formula & case & method & remark & surface excess energy per unit area relative to the parent crystal, averaged over both sides [J m-2] & ΔE$_{tot}$ w.r.t. the bulk P21/c phase [meV per cation] & vacuum-level difference ΔE$_{vac}$ between the two sides (absolute value) [eV] \\
\hline
freestanding (100)-oriented HfO$_{2}$ thin film 2 cation layers thick, cut from the ferroelectric orthorhombic Pca2_1 phase & polar axis c, in-plane lattice relaxed, with areas as cut, bare & PBEsol on r2SCAN+rVV10 geometries & not checked against measurements; the film left that phase as it relaxed, and what it became depends on the search & 0.818 & 704.7 & 0.00 \\